{"formula": "monoclinic hafnium oxide", "case": "F_O–La_Hf pair, charge -1, spin 1/2, on the O site with 3 Hf at a mean 2.08 Å, about C1 symmetry, nucleus: Hf with 6 O at 2.07 to 2.28 Å and 1 F at 2.12 Å, with the most spin", "xc": "DD-PBE0 on HSE06 geometries", "remark": "hardly checked against measurements for such a metal; this charge is never the stable one; the orbital term is left out, and may be large; the isotropic part lacks core polarization", "isotropic hyperfine coupling constant of ¹⁷⁷Hf [MHz]": -4.42, "¹⁷⁷Hf anisotropic hyperfine parameter b (A∥ = a + 2b) [MHz]": 7.64}
{"formula": "HfZrO4 (HZO)", "sg": "Pc", "case": "Al_Hf–Si_Hf pair, polar orthorhombic phase, Hf and Zr in alternate (001) planes, charge 0, spin 1/2, about C1 symmetry, nucleus: Hf with 7 O at 2.05 to 2.37 Å, 3.6 Å from the atom with the most spin", "xc": "r2SCAN on HSE06 geometries", "remark": "a lower, rearranged state exists; the isotropic part lacks core polarization", "isotropic hyperfine coupling constant of ¹⁷⁷Hf [MHz]": -9.03, "¹⁷⁷Hf anisotropic hyperfine parameter b (A∥ = a + 2b) [MHz]": 0.70}